{"formula": "a-SiO2 with a surface OH coverage of 4.1 per nm²", "case": "reaction WF6 → WF5* + F* at a full inhibitor layer of acetic acid (bound by AcOH + OH* → C2H3O2* + H2O; 3.4 per nm²), 1.45 nm² supercell", "xc": "r2SCAN+rVV10", "remark": "one patch of a glass that a learned potential made; the slab has a lower form", "Bader charge of the reacting Si atom at the transition state [e]": 3.37, "Bader charge of the reacting O atom at the transition state [e]": -1.37, "Bader charge of the reacting W atom at the transition state [e]": 3.45, "Bader charge of the reacting F atom at the transition state [e]": -0.85}